Simulation summary

formula & method & remark & thermochemical threshold E$_{th}$(0 K) [eV] \\
\hline
gas-phase dissociative electron attachment e⁻ + SiMeI → SiI⁻ + CH3 & ωB97M-V//ωB97X-D3(BJ) & not checked against measurements & 1.69 \\
the gas-phase dissociative ionization e⁻ + GeMe2(OMe) → GeMe(OMe) + CH3⁺ + 2 e⁻ & r2SCAN-D4//ωB97X-D3(BJ) & not checked against measurements & 11.66 \\